- Ge<sub>2</sub>PtS<sub>2</sub>Te<sub>2</sub> (C2/m), freestanding sheet, 1 layer: HSE06+D3 computed minimum direct band gap 1.730 eV
- Sc2Te3 (P21/m), (010) surface, 6.1 Å film: HSE12s computed minimum direct band gap 1.409 eV
- Ag<sub>2</sub>WSe<sub>4</sub> (I-42m): HISS computed minimum direct band gap 2.213 eV, hole eff. mass (directional harmonic avg.) 0.643 m₀
- LiRuO<sub>3</sub>(001) surface (Pnma), 7.5 Å film: HSE (remark: doubtful) computed minimum direct band gap 0.558 eV
- Sr<sub>2</sub>Bi<sub>2</sub>O<sub>2</sub>S<sub>3</sub>(010) surface (C2/m), 5.9 Å film: HISS (remark: doubtful) computed minimum direct band gap 0.557 eV
- CdZn2Te3 (Cmc21): HSEsol computed minimum direct band gap 1.825 eV
- CaLaAgSe3 (P21/m), (001) surface, 17.9 Å film: N12-SX computed minimum direct band gap 1.681 eV
- KBiO<sub>2</sub> (C2/c): mTASK computed minimum direct band gap 3.314 eV
- AgZn<sub>2</sub>AlSe<sub>4</sub> (I-42m): HISS computed minimum direct band gap 2.611 eV, hole eff. mass (directional harmonic avg.) 0.455 m₀
- Sr3Cu2O5 (Immm), (010) surface, 3.9 Å film: HSE computed minimum direct band gap 0.629 eV
- RbSnCl<sub>2</sub>I (P-1): HSE computed minimum direct band gap 2.653 eV
- K<sub>6</sub>O<sub>2</sub>Se(11-20) surface (P-31m), 6.9 Å film: DFT-LDA computed minimum direct band gap 1.169 eV
- ZrSSe (Pnma): revTPSS computed minimum direct band gap 0.836 eV
- BaSnS<sub>3</sub>(001) surface (Pnma), 21.8 Å film: HSE computed minimum direct band gap 1.913 eV
- ZrPd<sub>2</sub>O<sub>6</sub>(11-20) surface (P-31m), 5.1 Å film: r²SCAN computed minimum direct band gap 0.780 eV
- ZnAlSbTe (R3m): WC computed minimum direct band gap 1.028 eV